* Ba₂UNiO₆ [No. 225]: HISS (remark: doubtful) shear modulus (Hill average) 61.76 GPa, Young's modulus (Hill average) 160.4 GPa, elastic constant C11 200.6 GPa, elastic constant C12 99.31 GPa, elastic constant C44 70.53 GPa, Poisson's ratio (Hill average) 0.299
* FePd₃ [No. 139], substitutional molybdenum impurity at the iron site (Mo_Fe), on 1 of 8 sublattice sites: r²SCAN substitution energy 0.58 eV